crystal & space group & system & method & mean distance to the nearest neighbour [Å] & distance between the film's outermost nuclei [Å] & shortest distance between two atoms [Å] \\
\hline
ordered Sc0.75In0.25N & P4/mmm, no. 123 & (110) slab, film thickness 4.5 Å & PBEsol & 2.141 & 2.387 & 2.100 \\